Zr5TaN6 [Pm], S substituting for N (next to 1 Ta and 5 Zr), 1 in 12 by r2SCAN meta-GGA -> length of lattice vector a 3.178 Å, b-axis lattice constant 5.584 Å, unit-cell edge length c 8.429 Å, mean dopant–neighbour distance over the 6 closest atoms 2.441 Å, relative change in volume per atom 3.976 %
tetragonal Ti3MnFe2 [P4/mmm, No. 123], Ni(Mn), 1 out of 4 by r2SCAN meta-GGA -> length of lattice vector a 2.946 Å, unit-cell edge length c 8.839 Å, mean dopant–neighbour distance over the 8 closest atoms 2.577 Å, relative change in volume per atom -1.049 %
tetragonal Y2ScIn2 [P4/mbm, No. 127] by r2SCAN meta-GGA -> length of lattice vector a 7.877 Å, unit-cell edge length c 4.416 Å, mass density 5.483 g/cm³, average distance from each atom to its closest neighbor 3.015 Å, smallest interatomic separation 2.879 Å
orthorhombic W2CoPt4Cu [Pmmm, No. 47], Cd(Cu), 1 out of 4 by r2SCAN meta-GGA -> length of lattice vector a 3.857 Å, b-axis lattice constant 3.865 Å, unit-cell edge length c 7.862 Å, mean dopant–neighbour distance over the 12 closest atoms 2.825 Å, relative change in volume per atom 1.577 %
tetragonal La2Ir4AsP3 [P-4m2, No. 115] by r2SCAN meta-GGA -> length of lattice vector a 4.222 Å, unit-cell edge length c 9.753 Å
RaGaAs [P3m1] by HSE06 hybrid DFT -> length of lattice vector a 4.391 Å, unit-cell edge length c 5.485 Å, mass density 6.721 g/cm³, average distance from each atom to its closest neighbor 2.939 Å, smallest interatomic separation 2.711 Å
NaCrF6 [R-3], Mn substituting for Cr, 1 in 4 by DFT (PBEsol) -> length of lattice vector a 5.654 Å, unit-cell edge length c 13.99 Å, mean dopant–neighbour distance over the 6 closest atoms 1.777 Å, relative change in volume per atom -0.846 %
monoclinic Ba2V2O7 [C2/m, No. 12], Pb(Ba), 1 out of 6 by r2SCAN meta-GGA -> length of lattice vector a 7.935 Å, b-axis lattice constant 10.03 Å, unit-cell edge length c 5.031 Å, mean dopant–neighbour distance over the 6 closest atoms 2.524 Å, relative change in volume per atom -2.232 %
tetragonal Cu2ZnSnSe4 [I-42m, No. 121], Ga(Cu), 1 out of 10 by r2SCAN meta-GGA -> length of lattice vector a 5.749 Å, unit-cell edge length c 11.42 Å, mean dopant–neighbour distance over the 4 closest atoms 2.447 Å, relative change in volume per atom 2.016 %
monoclinic Sr2InSbO6 [C2/m, No. 12], F(O) (3-fold site), 1 out of 18 by r2SCAN meta-GGA -> length of lattice vector a 10.03 Å, b-axis lattice constant 5.761 Å, unit-cell edge length c 5.804 Å, mean dopant–neighbour distance over the 2 closest atoms 2.235 Å, relative change in volume per atom 2.841 %
monoclinic CrTiHfN3 [Cm, No. 8], Mn(Ti) (site 1 of 2), 1 out of 6 by DFT (PBEsol) -> length of lattice vector a 10.04 Å, b-axis lattice constant 3.052 Å, unit-cell edge length c 8.507 Å, mean dopant–neighbour distance over the 6 closest atoms 2.121 Å, relative change in volume per atom -0.104 %
GeS2 [P42/nmc], Mg substituting for Ge, 1 in 8 by r2SCAN+D3(BJ) -> length of lattice vector a 3.468 Å, unit-cell edge length c 11.10 Å, mean dopant–neighbour distance over the 4 closest atoms 2.377 Å, relative change in volume per atom 0.880 %